First-principles data

- CoNiGeSi (space group #4): PET-OMat-S (machine-learned potential) E_f -0.33 eV/atom
- ordered Sn0.5Si0.5O2 (space group #69): SevenNet-0 (machine-learned potential) E_f -2.00 eV/atom
- MgGaAl14 (space group #166): SevenNet-0 (machine-learned potential) (remark: doubtful: it relaxed to a cell whose proportions differ from the given one's by over 8%) E_f 0.01 eV/atom
- HfSnGeSiO8 (space group Imm2): PBE (remark: doubtful: it includes the strain energy of another functional's geometry) E_f -2.19 eV/atom